Calculated properties

formula  space group  method  remark  result
Ni6SiSb  P4/mmm  BLYP  -  volume 12.5 Å³/atom
tetragonal Ni2Pt3Co2  #107  HSE06  doubtful: the cell isn't fully relaxed  net magnetic moment 1.01 μB/atom